Simulation summary

Q: What does DFT (r2SCAN) give for non-polar orthorhombic HfO2 (space group Pbcn) doped with 6.25 cat.% Nd and charge-balanced by oxygen vacancies on 1.56% of oxygen sites (0 GPa, Hf30Nd2O63 quasirandom supercell, single configuration) (remark: not checked against measurements)?
A: The relative energy with respect to the ferroelectric Pca2_1 phase is 41.9 meV per formula unit.